δ-TiN, substitutional Ni impurity at the Ti site, 1/16 substitution by HSE06 → density of states within about 0.4 eV of the Fermi level 0.297 states/eV per atom, spin polarisation near the Fermi level 0.24 %, net spin moment of the cell 1.948 μB, largest spin moment on one atom 1.629 μB
orthorhombic BaS3(100) surface [Aea2], 6.8 Å thick film by PET-MAD-S 1.6+D3(BJ) (machine-learned potential) → surface energy 0.38 J/m²
cubic Ir7Cu [Fm-3m], neutral Cu-site vacancy, supercell size: 32 atoms by r²SCAN → mean outward shift of the defect site's first shell of neighbours -0.047 Å, largest shift of a host atom 0.047 Å
tetragonal Ca2Zn4GeSi3 [P-4m2], neutral Zn-site vacancy (site 1 of 3), 30-site supercell, all Δμ = 0 relative to the elemental phases by optB86b-vdW (remark: doubtful: it includes the strain energy of another functional's geometry) → formation energy 1.00 eV
hexagonal Ru2Co3Cu5 [P-6m2], substitutional Ag impurity at the Cu site (site 1 of 3), 6.67% Ag-doped by PBEsol → lattice constant a 2.573 Å, lattice constant c 20.45 Å, mean distance from the doped site to its 12 nearest neighbours 2.593 Å, change in volume per atom 1.475 %
hexagonal CaPd2Sn [P63/mmc], substitutional Pb impurity at the Sn site, 1/8 substitution by PBEsol → density of states within about 0.4 eV of the Fermi level 0.511 states/eV per atom
orthorhombic NbWSSe3 [Pmn21] by r2SCAN+D3(BJ) → lattice constant a 3.353 Å, lattice constant b 5.802 Å, lattice constant c 12.72 Å, density 7.323 g/cm³, mean distance to the nearest neighbour 2.475 Å, mean spacing of the layers 6.361 Å
orthorhombic Rb2K4AsBi [Amm2] by HSE06 → volume 44.2 Å³ per atom
rhombohedral Li2HfCl6 [R-3], 2D slab, layer number N = 1 by r2SCAN+D3(BJ) → formation energy -2.13 eV per atom
trigonal MgZn5Se4Te2(10-10) surface [P31m], 18.5 Å thick film by PBEsol → electron affinity 3.84 eV
cubic Ti3Zn3N [Fd-3m], substitutional Co impurity at the Zn site (6-fold site), 1/12 substitution by r²SCAN → lattice constant a 11.35 Å, mean distance from the doped site to its 6 nearest neighbours 2.422 Å, change in volume per atom -1.239 %
tetragonal Ba2Ag3GaAl4 [P-4m2], substitutional Cu impurity at the Ag site (5-fold site), 16.7% Cu-doped by r²SCAN (remark: doubtful: the cells may differ in a second way, such as a distortion that only some of them made, so their differences needn't come from the stated change) → lattice constant c 11.16 Å, change in volume per atom -0.474 %
ScInTe3 [Cmc21], sheet, 1 layer by LDA → mean electron effective mass 0.29 electron masses
trigonal CaPtSn [P31m], neutral Pt-site vacancy (next to 6 Ca and 3 Sn), supercell size: 27 atoms by HSE06 → density of states within about 0.4 eV of the Fermi level 0.374 states/eV per atom
rhombohedral In3GaAl3N7 [R3m] by DSH → theoretical widest gap near the Fermi level 1.902 eV, theoretical gap between filled and empty levels 1.902 eV
orthorhombic Ga2BN2P(100) surface [Imm2], 6.4 Å thick film by r2SCAN+rVV10 → theoretical band gap 2.04 eV
orthorhombic FeCoNi3(001) surface [Cmcm], 6.9 Å thick film by r²SCAN → mean distance to the nearest neighbour 2.406 Å, distance between the film's outermost nuclei 5.194 Å, shortest distance between two atoms 2.398 Å
trigonal In7GaSe5S3 [P3m1] by LDA (remark: doubtful: it includes the strain energy of another functional's geometry) → formation energy -0.54 eV per atom
In3Ga2P5 [Imm2], (100) surface, 8.0 Å film by HSE06 → electron affinity 3.80 eV
tetragonal NbRu2Fe [P4/mmm] by SevenNet-l3i5 (machine-learned potential) → shear modulus (Hill average) 55.74 GPa, Young's modulus (Hill average) 156.7 GPa, elastic constant C11 294.1 GPa, elastic constant C12 263.1 GPa, elastic constant C13 255.0 GPa, elastic constant C33 386.3 GPa
orthorhombic In4GaP4As(100) surface [Imm2], 6.2 Å thick film by PBEsol → ionization potential 5.03 eV
Y3WO7 [C2221], neutral O vacancy (site 2 of 5), 44-atom cell by HSE06 → density of states within about 0.4 eV of the Fermi level 0.001 states/eV per atom
V3Mo5N8 [P-3m1], B substituting for N (next to 3 Mo and 3 V), 1 in 16 by r²SCAN → density of states within about 0.4 eV of the Fermi level 0.454 states/eV per atom
Sr4Mg5La [P4/mmm] by PET-MAD-S 1.6 (machine-learned potential) → volume 35.9 Å³ per atom